Computed values

We ran DFT-PBEsol on hexagonal Fe6Ga2B in P-62m, #189 and found that its resistivity at 300 K is 21.0 μΩ cm.
We ran DFT-r2SCAN on orthorhombic Zn3Sn2O7 in Cmc21, #36 and found that its powder d is 1.19 pm/V, its largest d with pump and harmonic polarised alike is 2.06 pm/V and its Miller ratio is 0.030 pm/V.